Computed values

BaGd2O3 [P-3m1] / MACE-MPA-0 (machine-learned potential) (remark: not the ground state) / Hill-averaged shear modulus GH: 49.49 GPa / polycrystalline Young's modulus (Hill): 124.6 GPa / elastic constant C11: 161.1 GPa / elastic constant C12: 57.66 GPa / elastic constant C13: 49.88 GPa / elastic constant C33: 141.7 GPa
NaCuF2 [R-3m] / PBEsol / Hill-averaged shear modulus GH: 11.66 GPa / polycrystalline Young's modulus (Hill): 31.69 GPa / elastic constant C11: 37.69 GPa / elastic constant C12: 20.35 GPa / elastic constant C13: 38.24 GPa
SrPdF6 [R-3m] / PBEsol / Hill-averaged shear modulus GH: 19.26 GPa / polycrystalline Young's modulus (Hill): 52.13 GPa / elastic constant C11: 68.12 GPa / elastic constant C12: 50.36 GPa / elastic constant C13: 42.46 GPa
BaRh [P6_3/mmc] / MACE-MPA-0 (machine-learned potential) / Hill-averaged shear modulus GH: 14.51 GPa / polycrystalline Young's modulus (Hill): 38.96 GPa / elastic constant C11: 56.89 GPa / elastic constant C12: 25.76 GPa / elastic constant C13: 29.59 GPa / elastic constant C33: 102.9 GPa
CaRh2O6 [P-31m] / MACE-MPA-0 (machine-learned potential) / Hill-averaged shear modulus GH: 37.17 GPa / polycrystalline Young's modulus (Hill): 98.36 GPa / elastic constant C11: 197.7 GPa / elastic constant C12: 91.20 GPa / elastic constant C13: 68.57 GPa / elastic constant C33: 83.63 GPa
Ga3Al2As4Sb [R3m] / PBEsol / Hill-averaged shear modulus GH: 36.77 GPa / polycrystalline Young's modulus (Hill): 92.73 GPa / elastic constant C11: 118.0 GPa / elastic constant C12: 40.92 GPa / elastic constant C13: 33.02 GPa / elastic constant C33: 131.8 GPa
AlIrZn2 [I-4m2] / PET-OMat-S (machine-learned potential) / Hill-averaged shear modulus GH: 58.97 GPa / polycrystalline Young's modulus (Hill): 156.2 GPa / elastic constant C11: 189.7 GPa / elastic constant C12: 141.6 GPa / elastic constant C13: 112.5 GPa / elastic constant C33: 224.6 GPa
InGa4As5 [R3m] / GFN1-xTB (tight binding) / Hill-averaged shear modulus GH: 26.11 GPa / polycrystalline Young's modulus (Hill): 68.13 GPa / elastic constant C11: 96.23 GPa / elastic constant C12: 39.76 GPa / elastic constant C13: 35.55 GPa / elastic constant C33: 109.3 GPa
Al6TeO12 [R-3] / SevenNet-l3i5 (machine-learned potential) / Hill-averaged shear modulus GH: 103.0 GPa / polycrystalline Young's modulus (Hill): 263.6 GPa / elastic constant C11: 335.6 GPa / elastic constant C12: 113.1 GPa / elastic constant C13: 148.0 GPa / elastic constant C33: 302.6 GPa
RbMg4P2Bi [R-3m] / PET-MAD-S 1.6 (machine-learned potential) / Hill-averaged shear modulus GH: 23.21 GPa / polycrystalline Young's modulus (Hill): 57.39 GPa / elastic constant C11: 73.98 GPa / elastic constant C12: 27.92 GPa / elastic constant C13: 16.78 GPa / elastic constant C33: 59.68 GPa
Ru3Al5 [P2/m] / PET-MAD-S 1.6 (machine-learned potential) / Hill-averaged shear modulus GH: 53.69 GPa / polycrystalline Young's modulus (Hill): 141.2 GPa / Poisson's ratio from the Hill-averaged bulk and shear moduli: 0.315 / vL (polycrystal): 5.788 km/s / speed of sound (shear waves, polycrystal): 3.010 km/s / elastic Debye temperature θD: 403.6 K
ZnCdBr4 [P222_1] / PET-MAD-S 1.6 (machine-learned potential) / Hill-averaged shear modulus GH: 4.31 GPa / polycrystalline Young's modulus (Hill): 11.12 GPa / Poisson's ratio from the Hill-averaged bulk and shear moduli: 0.291 / vL (polycrystal): 1.866 km/s / speed of sound (shear waves, polycrystal): 1.014 km/s / elastic Debye temperature θD: 105.2 K
Cd3Nb2O8 [C2/m] / MACE-MPA-0 (machine-learned potential) / Hill-averaged shear modulus GH: 29.68 GPa / polycrystalline Young's modulus (Hill): 79.50 GPa / Poisson's ratio from the Hill-averaged bulk and shear moduli: 0.340 / vL (polycrystal): 4.722 km/s / speed of sound (shear waves, polycrystal): 2.327 km/s / elastic Debye temperature θD: 314.2 K
SrZnSi2N4 [I-4] / PET-MAD-S 1.6 (machine-learned potential) / Hill-averaged shear modulus GH: 73.91 GPa / polycrystalline Young's modulus (Hill): 191.4 GPa / elastic constant C11: 299.0 GPa / elastic constant C12: 88.81 GPa / elastic constant C13: 128.1 GPa / elastic constant C33: 161.4 GPa
GaAlB2Sb4 [Cm] / PBEsol / Hill-averaged shear modulus GH: 44.96 GPa / polycrystalline Young's modulus (Hill): 111.6 GPa / Poisson's ratio from the Hill-averaged bulk and shear moduli: 0.241 / Vickers hardness HV from an empirical formula: 6.788 GPa / vL (polycrystal): 4.895 km/s / speed of sound (shear waves, polycrystal): 2.858 km/s
LaTiBiO6 [P312] / SevenNet-l3i5 (machine-learned potential) / Hill-averaged shear modulus GH: 42.59 GPa / polycrystalline Young's modulus (Hill): 113.9 GPa / elastic constant C11: 210.1 GPa / elastic constant C12: 118.9 GPa / elastic constant C13: 81.41 GPa / elastic constant C33: 126.9 GPa
InGa5PSb5 [Pmm2] / PBEsol / Hill-averaged shear modulus GH: 29.02 GPa / polycrystalline Young's modulus (Hill): 73.63 GPa / Poisson's ratio from the Hill-averaged bulk and shear moduli: 0.268 / Vickers hardness HV from an empirical formula: 4.383 GPa / vL (polycrystal): 4.097 km/s / speed of sound (shear waves, polycrystal): 2.305 km/s
CsLi2Bi [Pmmn] / PBEsol / Hill-averaged shear modulus GH: 9.39 GPa / polycrystalline Young's modulus (Hill): 23.34 GPa / Γ-point frequency of the computational cell's topmost phonon branch: 374.0 cm^-1 / Poisson's ratio from the Hill-averaged bulk and shear moduli: 0.243 / vL (polycrystal): 2.466 km/s / speed of sound (shear waves, polycrystal): 1.437 km/s
Zr5Zn [P-62m] / MACE-MPA-0 (machine-learned potential) / Hill-averaged shear modulus GH: 32.62 GPa / polycrystalline Young's modulus (Hill): 87.60 GPa / elastic constant C11: 127.2 GPa / elastic constant C12: 79.38 GPa / elastic constant C13: 67.10 GPa / elastic constant C33: 155.5 GPa
HfZr5Ga3N3 [Cm] / PET-OMAD-S (machine-learned potential) / Hill-averaged shear modulus GH: 80.39 GPa / polycrystalline Young's modulus (Hill): 202.3 GPa / Γ-point frequency of the computational cell's topmost phonon branch: 538.9 cm^-1 / ΔH_mix relative to Hf2GaN (R3m) and Zr2GaN (R3m): -0.107 meV/atom / Poisson's ratio from the Hill-averaged bulk and shear moduli: 0.259 / vL (polycrystal): 5.619 km/s
Y2CuAg [Amm2] / PET-OMat-S (machine-learned potential) / Hill-averaged shear modulus GH: 12.64 GPa / polycrystalline Young's modulus (Hill): 35.54 GPa / Poisson's ratio from the Hill-averaged bulk and shear moduli: 0.406 / vL (polycrystal): 3.582 km/s / speed of sound (shear waves, polycrystal): 1.425 km/s / elastic Debye temperature θD: 168.3 K
HgZn3SeTe3 [Amm2] / PET-MAD-S 1.6 (machine-learned potential) / Hill-averaged shear modulus GH: 20.01 GPa / polycrystalline Young's modulus (Hill): 52.53 GPa / Poisson's ratio from the Hill-averaged bulk and shear moduli: 0.312 / vL (polycrystal): 3.438 km/s / speed of sound (shear waves, polycrystal): 1.796 km/s / elastic Debye temperature θD: 195.3 K
Hf3TiO8 [P-43m] / r2SCAN / Hill-averaged shear modulus GH: 54.32 GPa / polycrystalline Young's modulus (Hill): 151.8 GPa / elastic constant C11: 421.2 GPa / elastic constant C12: 160.4 GPa / elastic constant C44: 27.39 GPa
Fr2K2OI2 [I4/mmm] / PBEsol / Hill-averaged shear modulus GH: 4.17 GPa / polycrystalline Young's modulus (Hill): 11.18 GPa / elastic constant C11: 26.06 GPa / elastic constant C12: 12.41 GPa / elastic constant C13: 3.50 GPa